DFT results

r²SCAN predicts that ZrCu2Ge (No. 63) has an average Bader volume per Cu atom of 14.2 Å^3, an average Bader volume per Zr atom of 14.3 Å^3 and an average Bader volume per Ge atom of 17.8 Å^3. r2SCAN+rVV10 predicts that SrSb2F12 (No. 5) has an average Bader volume per Sr atom of 17.5 Å^3, an average Bader volume per Sb atom of 8.3 Å^3 and an average Bader volume per F atom of 15.7 Å^3.